Within DFT-r2SCAN, N_O + F near the interface of amorphous Al2O3 on amorphous InGaZnO4 (distance from interface 1 into the amorphous InGaZnO4: 6.5 Å) (remark: one site in one model; a metastable level in HSE06; the glass itself may hold the carrier; includes a wider rearrangement of the stack; its depth differs with its charge; the same calculation in HSE06 missed its lab check) is found to have a (+3/+2) charge transition level above the VBM of amorphous InGaZnO4 of 0.54 eV and a (-1/-2) charge transition level above the VBM of amorphous InGaZnO4 of 0.55 eV.
an O vacancy with added N near the interface of amorphous SiO2 on amorphous InGaZnO4 (2.2 Å into the amorphous InGaZnO4 from interface 2) was studied in TASK (remark: one site in one model; a metastable level in HSE06; the glass itself may hold the carrier; the defect moves or rebonds away from this site; includes a wider rearrangement of the stack; an unsure charge correction; the same calculation in HSE06 missed its lab check), where its (+3/+2) charge transition level above the VBM of amorphous InGaZnO4 equals 1.78 eV.
Within TASK, Mg_Ga + H near the interface of amorphous HfO2 on amorphous InGaZnO4 (distance from interface 1 into the amorphous InGaZnO4: 3.1 Å) (remark: one site in one model; one charge is only metastable; the glass itself may hold the carrier; the same calculation in HSE06 missed its lab check) is found to have a (+1/0) charge transition level above the VBM of amorphous InGaZnO4 of -0.63 eV.